Simulation summary

optB88-vdW//rev-vdW-DF2 gives CH2CCH2 adsorbed on Si-terminated NiSi2(111) precovered with 5.2 CH3 per nm² (1.15 nm² cell) (remark: the same calculation in rev-vdW-DF2 missed its lab check on clean surfaces) a ΔE$_{ads}$ (negative for stable adsorption) of -1.45 eV and a change in adsorption energy relative to the clean surface (positive = weaker binding) of 0.54 eV.